Simulation summary

Pca2₁ ZrO2 with 6.25% Ti on the cation sites, (111) film, -3% biaxial strain, Zr30Ti2O64 SQS cell, homogeneous polarization switching with polar and spacer layers interchanged / r2SCAN+rVV10 / mean anion displacement relative to the cations: 0.629 angstrom / Z* of an anion averaged over its travel: -1.98 e
am-InGaZnO4, O atom (of a hydroxyl; neighbours Ga at 1.93 Å (which has 4 O), Ga at 1.95 Å (5 O); H at 0.978 Å; 0.98 Å from the defect) at interstitial H (charge +1; as a hydroxyl; nearest metals Ga at 2.4 Å, Ga at 2.5 Å, Zn at 2.7 Å, Ga at 3.0 Å and Ga at 3.1 Å), broadening width 1 eV, energies corrected to reproduce the experimental peak in ZnO / r2SCAN with a full core hole (remark: such values missed their lab check; a learned potential made the glass) / O K-edge absorption threshold (taken at a cross-section of 0.25 Mb): 534.45 eV / O K-edge XAS centroid (528–548 eV): 539.16 eV / energy of the 1st of 2 peaks in the oxygen K-edge X-ray absorption spectrum: 536.8 eV / O K-edge XAS peak position (peak 2 of 2): 538.5 eV
single Mo atom on suspended 1H-MoS2 monolayer with a nearest opposite-face pair of S vacancies at 6% biaxial tension / rev-vdW-DF2 on r2SCAN+rVV10 geometries (remark: the same calculation in r2SCAN+rVV10 missed its lab check) / E_b at the lowest-energy site, relative to the free atom (positive = bound): 5.73 eV / transition-state energy for penetration relative to the free atom: -4.81 eV / energy relative to an adatom on the pristine sheet at its deepest site: -3.49 eV / energy difference between the penetration transition state and an adatom on the pristine sheet, positive if the transition state is higher: -2.57 eV
gas-phase oxidative addition Ru(PhEt) + H2 → RuH2(PhEt), PhEt: ethylbenzene / ωB97X-D3(BJ) / length of the H-H bond of the second reactant that undergoes reaction: 0.76 angstrom / Mayer bond order of the reacting H–H bond in the second reactant: 1.00
C54-TiSi2, vacancy-mediated chromium diffusion on the titanium sublattice, path: the lowest for long-range travel along one line / RPBE (remark: a rival form or path lies close; not checked against measurements) / lowest principal value of the elastic dipole difference, saddle point minus orientation-averaged ground state (positive = expansive): -1.5 eV / intermediate principal value of the saddle-point elastic dipole tensor relative to the orientation-averaged ground state (positive = expansive): 9.4 eV / largest principal value of the saddle-point elastic dipole tensor relative to the orientationally averaged ground-state dipole tensor (positive for lattice expansion): 16.8 eV
amorphous SiO2 with 4.1 OH per nm², band of the torsion of OH bonded to Si (mixed with the symmetric N-C stretch of CH3 bonded to N; the higher in wavenumber of 2 such; one mode per cell) at the reacting site after the step O-H* + SiMe2(NMe2)2 → O-SiMe(NMe2)2* + CH4, 1.5 nm² cell / r2SCAN+rVV10 (remark: such values missed their lab check in r2SCAN+rVV10; one small patch, and a learned potential made the glass; the product may have lower forms) / harmonic wavenumber: 906 1/cm
C2/m β-Ga2O3 as a free-standing (100) film of 6 cation layers, indices in the a, b, c = 12.2, 3.0, 5.8 Å setting, adsorbate-free / r2SCAN+rVV10 (remark: not checked against measurements) / mean bond length in cation plane 1 from each surface, averaged over both sides: 1.920 angstrom / mean bond length in cation plane 2 from each surface, averaged over both sides: 1.928 angstrom / mean bond length in cation plane 3 from each surface, averaged over both sides: 1.931 angstrom
InGaZnO4 (R3m) with Ti on 25% of the Ga sites (3.1×10²¹ cm⁻³), crystal with Ga and Zn in separate layers, periodic array of neutral dopants, at the undoped r2SCAN lattice, no spin-orbit coupling / TASK on r2SCAN geometries (remark: not checked against measurements; dopant states pin the Fermi level, so the carrier count is an estimate) / mean energy of the second-lowest majority-spin Ti d level in the conduction band (above the valence band edge): 4.76 eV / bottom of the second-lowest majority-spin Ti d level in the conduction band (above the valence band edge): 4.15 eV / top of the second-lowest majority-spin Ti d level in the conduction band (above the valence band edge): 5.10 eV / filling of the second-lowest majority-spin Ti d level in the conduction band: 1 % / share on Ti of the second-lowest majority-spin Ti d level in the conduction band: 74 %
clean AlN(10-10) slab, surface N atom (bonded to 3 Al, and to C of the adsorbate; 0.3 Å below the adsorbate-free surface's top heavy atom) beside intact adsorbed CO2, θ = 1.08 nm⁻² / r2SCAN on r2SCAN+rVV10 geometries / Bader charge on N in the ground state: -1.95 e / net Bader charge of the core-ionized nitrogen atom, core-hole charge included: -1.55 e
diamond cubic Si, Ta_i, most stable configuration on the diffusion path / HSE (remark: the same calculation in r2SCAN missed its lab check) / isotropic elastic dipole in charge state +1 with the Fermi level at the VBM (positive for lattice expansion): 5.4 eV
cubic BP, Zn-for-B substitution / DD-RSH-CAM / nearest-neighbour Zn–P distance, charge state +1: 2.15 angstrom / Δr(Zn) from the lattice site, q = +1: 0.06 angstrom / nearest-neighbour Zn–P distance, charge state 0: 2.16 angstrom / Δr(Zn) from the lattice site, q = 0: 0.05 angstrom / nearest-neighbour Zn–P distance, charge state -1: 2.16 angstrom / Δr(Zn) from the lattice site, q = -1: 0.02 angstrom
Ge(100)-(2×1), with one H on each dimer atom, etch step (*Ge)2(*GeH)GeF + HF(g) + H2O(g) → (*Ge)(*GeH)GeF2 + *GeH + H2O(g) (HF breaking the Ge-Ge back bond, with H2O as the proton's relay), 1.28 nm² cell / HSE06-D3(BJ)//r2SCAN+rVV10 (remark: r2SCAN+rVV10 missed its lab check on barriers) / activation energy from the adsorbed state: 1.85 eV / transition-state energy relative to the separated reactants: 0.87 eV / reverse activation barrier with respect to the adsorbed final state: 1.09 eV
reaction Al(CH3CH(CH2)CH3)3(g) + Co(acac)2(g) → CoAl(s) + 3 CH3C(CH2)CH3(g) + 2 CH3CCH(g) + 4 CO(g) + 9/2 H2(g), acac: acetylacetonate / rev-vdW-DF2 (remark: this method missed its lab check, putting depositions too far uphill) / electronic reaction energy ΔE_r: 10.16 eV / free energy change of the reaction at 200 °C, 1 bar of each gas: 0.45 eV / free energy change of the reaction at 300 °C, 1 bar of each gas: -1.26 eV / free energy change of the reaction at 400 °C, 1 bar of each gas: -2.97 eV
low-k organosilicate glass (SiCOH) with a 1:1 CH3:Si ratio (Si22C22O33H66 supercell), one NH3 molecule, guest stationary in the most stable position of one cell, its centre 2.28 Å from the nearest atom of the empty glass, nearest guest–host pair H–H at 2.31 Å / r2SCAN+rVV10 (remark: the glass is a bond-switching model) / harmonic wavenumber ν̃ of the 7th highest guest mode in a rigid glass matrix: 350 1/cm / harmonic wavenumber ν̃ of the 8th highest guest mode in a rigid glass matrix: 250 1/cm / harmonic wavenumber ν̃ of the 9th highest guest mode in a rigid glass matrix: 170 1/cm / harmonic wavenumber ν̃ of the 10th highest guest mode in a rigid glass matrix: 130 1/cm / harmonic wavenumber ν̃ of the 11th highest guest mode in a rigid glass matrix: 120 1/cm / harmonic wavenumber ν̃ of the 12th highest guest mode in a rigid glass matrix: 90 1/cm
activated complex in the gas-phase reaction between CH3CH2SH and SiCl(OSiH3)3 yielding HCl and Si(OSiH3)3(SCH2CH3), singlet path; second reactant: a molecular model of a chloride; surface modeled: silica / ωB97X-D3(BJ) / breaking H–S bond length: 1.37 angstrom / breaking-bond H-S MBO: 0.84 / breaking Si–Cl bond length: 2.86 angstrom / breaking-bond Si-Cl MBO: 0.30 / d(H–Cl) of the forming bond: 2.06 angstrom / forming-bond H-Cl Mayer BO: 0.13
the reaction Al(CH3)2* + RuCl4* → Al(CH3)2Cl* + RuCl3* on Al-terminated RuAl(100) / rev-vdW-DF2 (remark: this method puts whole depositions too far uphill; a bond is so stretched that an adsorbate may be little more than its pieces) / ΔE_rxn (species adsorbed separately): -0.76 eV